Simulation summary

crystal	space group	theory	result
GaCsGeO4	P63, No. 173	r2SCAN meta-GGA	Ga quadrupolar coupling constant CQ (absolute value) 6.74 MHz; highest pure quadrupole resonance frequency of gallium 3.37 MHz; EFG Vzz (Ge) 0.88 ×10²¹ V/m²; EFG asymmetry (Ge) 0.00; Ge quadrupolar coupling constant CQ (absolute value) 4.17 MHz; highest pure quadrupole resonance frequency of germanium 0.695 MHz
HfOSCl6	P21/c	r2SCAN+rVV10	O quadrupolar coupling constant CQ (absolute value) 8.03 MHz; highest pure quadrupole resonance frequency of oxygen 2.40 MHz; EFG Vzz (S) -18.2 ×10²¹ V/m²; EFG asymmetry (S) 0.03; S quadrupolar coupling constant CQ (absolute value) 30.5 MHz; highest pure quadrupole resonance frequency of sulfur 15.2 MHz
Ru5Nb2Ta	Pbam, No. 55	r2SCAN meta-GGA	Nb quadrupolar coupling constant CQ (absolute value) 12.7 MHz; highest pure quadrupole resonance frequency of niobium 2.03 MHz
BaCuAs	I41md	r2SCAN+rVV10	Cu quadrupolar coupling constant CQ (absolute value) 60.4 MHz; highest pure quadrupole resonance frequency of copper 30.2 MHz; EFG Vzz (As) -12.9 ×10²¹ V/m²; EFG asymmetry (As) 0.16; As quadrupolar coupling constant CQ (absolute value) 97.1 MHz; highest pure quadrupole resonance frequency of arsenic 48.7 MHz
CuRbCl2	R-3m, No. 166	r2SCAN+rVV10	Cu quadrupolar coupling constant CQ (absolute value) 46.3 MHz; highest pure quadrupole resonance frequency of copper 23.1 MHz; EFG Vzz (Cl) 9.96 ×10²¹ V/m²; EFG asymmetry (Cl) 0.00; Cl quadrupolar coupling constant CQ (absolute value) 19.7 MHz; highest pure quadrupole resonance frequency of chlorine 9.84 MHz
CuY2Ge	Amm2, No. 38	r2SCAN meta-GGA	Ge quadrupolar coupling constant CQ (absolute value) 19.1 MHz; highest pure quadrupole resonance frequency of germanium 3.17 MHz
CoMn2Sb	Imm2, No. 44	r2SCAN meta-GGA	Sb quadrupolar coupling constant CQ (absolute value) 137 MHz; highest pure quadrupole resonance frequency of antimony 41.0 MHz
Rh3Sb2As2	P21/c, No. 14	r2SCAN meta-GGA	As quadrupolar coupling constant CQ (absolute value) 123 MHz; highest pure quadrupole resonance frequency of arsenic 64.4 MHz
NiO2Cl	P-1, No. 2	r2SCAN+U+rVV10	Cl quadrupolar coupling constant CQ (absolute value) 9.52 MHz; highest pure quadrupole resonance frequency of chlorine 5.37 MHz
Co2TiSc2	Immm, No. 71	r2SCAN meta-GGA	Ti quadrupolar coupling constant CQ (absolute value) 27.9 MHz; highest pure quadrupole resonance frequency of titanium 5.84 MHz; EFG Vzz (Co) -2.04 ×10²¹ V/m²; EFG asymmetry (Co) 0.74; Co quadrupolar coupling constant CQ (absolute value) 20.8 MHz; highest pure quadrupole resonance frequency of cobalt 4.19 MHz
LiCrSi2O6	C2/c	r2SCAN+U	Cr quadrupolar coupling constant CQ (absolute value) 4.14 MHz; highest pure quadrupole resonance frequency of chromium 2.10 MHz; EFG Vzz (Si) -2.52 ×10²¹ V/m²; EFG asymmetry (Si) 0.39
AuPd2Mg3Sc3	P-62m, No. 189	r2SCAN meta-GGA	Mg quadrupolar coupling constant CQ (absolute value) 1.80 MHz; highest pure quadrupole resonance frequency of magnesium 0.489 MHz; EFG Vzz (Pd) 2.27 ×10²¹ V/m²; EFG asymmetry (Pd) 0.00; Pd quadrupolar coupling constant CQ (absolute value) 36.2 MHz; highest pure quadrupole resonance frequency of palladium 10.9 MHz